First-principles data

PBE+D3(BJ) predicts that B₂NP [P6̄m2] (remark: without LO-TO splitting) has a maximum zone-center phonon frequency (no LO-TO splitting) of 1349 cm^-1.

DFT-PBEsol gives MgW [Cmmm] (-0.75% biaxial strain in the (001) plane) (remark: without LO-TO splitting) a maximum zone-center phonon frequency (no LO-TO splitting) of 293 cm^-1.

GFN1-xTB (tight binding) predicts that CGeSi₁₄ [P4̄m2] (remark: without LO-TO splitting) has a maximum zone-center phonon frequency (no LO-TO splitting) of 477 cm^-1.

PET-OMat-S+D3(BJ) (machine-learned potential) gives In₃GaTe₄ (indium gallium telluride) [P3m1] (remark: without LO-TO splitting) a maximum zone-center phonon frequency (no LO-TO splitting) of 234 cm^-1.